At the DFT-HSE06 level, YNbAsO(100) (space group P4/nmm) (film 7.9 angstroms in thickness) (remark: doubtful: it includes the strain energy of another functional's geometry) shows a surface energy per unit area of 1.6 J m⁻². According to MACE-MPA-0 (machine-learned potential), the (110) surface of MgTaPt2 (space group P4/mmm) (12.1 Å film) has a surface energy per unit area of 1.7 J m⁻². According to DFT-PBEsol, Sc2Au6In(100) (space group C2/m) (film 8.7 angstroms in thickness) has a surface energy per unit area of 1.4 J m⁻². At the DFT-r2SCAN level, the (110) surface of CrMn2Ni (space group P4/mmm) (8.2 Å film) (remark: doubtful: it includes the strain energy of another functional's geometry) shows a surface energy per unit area of 1.7 J m⁻². At the DFT-r2SCAN level, Sc5FeZn4(110) (space group P4/mmm) (film 6.8 angstroms in thickness) (remark: doubtful) shows a surface energy per unit area of 1.4 J m⁻². At the r²SCAN+SOC level, Ca2BiF(001) (space group P2_1/c) (film 10.3 angstroms in thickness) (remark: doubtful: it includes the strain energy of another functional's geometry) shows a surface energy per unit area of 0.4 J m⁻². At the DFT-HSE06 level, Bi2Sb2Te3(11-20) (space group R-3m) (film 8.7 angstroms in thickness) (remark: doubtful: it includes the strain energy of another functional's geometry) shows a surface energy per unit area of 0.3 J m⁻². At the WC level, ordered Cd0.4Zn0.6S(010) (space group Cm) (film 7.8 angstroms in thickness) (remark: doubtful: it includes the strain energy of another functional's geometry) shows a surface energy per unit area of 0.5 J m⁻². According to DFT-HSE06, MnPt2Zn8(001) (space group Immm) (film 10.5 angstroms in thickness) (remark: not the ground state; doubtful: it includes the strain energy of another functional's geometry) has a surface energy per unit area of 1.4 J m⁻². At the HISS level, the (110) surface of Ir3PtAl4 (space group P4/mmm) (6.2 Å film) (remark: doubtful: it includes the strain energy of another functional's geometry) shows a surface energy per unit area of 2.5 J m⁻². At the r²SCAN+SOC level, the (001) surface of PtAg8 (space group I4/mmm) (4.0 Å film) (remark: doubtful: it includes the strain energy of another functional's geometry) shows a surface energy per unit area of 1.1 J m⁻². According to DFT-r2SCAN, VOF(001) (space group P4_12_12) (film 9.1 angstroms in thickness) has a surface energy per unit area of 1.5 J m⁻².